Calculated properties

Crystal; Case; Theory; Remark; log base 10 of the number of barrier crossings per second per open site from the gas at 600 °C and 1 Torr; log base 10 of the per-second reaction rate constant of the adsorbed species at 25 °C; log base 10 of the per-second reaction rate constant of the adsorbed species at 250 °C; log base 10 of the per-second reaction rate constant of the adsorbed species at 600 °C
α-cristobalite SiO2 cut along the (101) plane and hydroxylated to 4.9 Q³ Si–OH groups per nm²; "etch step (*O)3ZrF + H2O(g) → (*O)2ZrF(OH)···*OH (H2O adding across the Zr-O back bond; Zr in place of the reacting Si atom), supercell cross-section 1.63 nm²"; transition-state theory on r²SCAN+rVV10; this method missed its lab check on barriers; 4.0; 1.0; 6.1; 8.9